Computed values

Compound & Functional & Calculated bandgap [eV] \\
\hline
Heusler FeCo$_2$Sn & PBEsol+DMFT & 0.00 \\